crystal  space group  method  magnetic moment per atom [μB/atom]
Ti2TaSn  Fm-3m  r2SCAN  0.00
Zn2PBr  I-42d  r2SCAN  0.00
MgInGaTe4  I-4  r²SCAN+rVV10  0.00
Sc6Au5Cd  Cmmm  r2SCAN  0.00
Fe9O10  P-1  r²SCAN+U+rVV10  0.00
wurtzite gallium phosphide  -  r2SCAN  0.00
Al5Si  Cmmm  r2SCAN  0.00
BaSi7N10  Pc  r2SCAN  0.00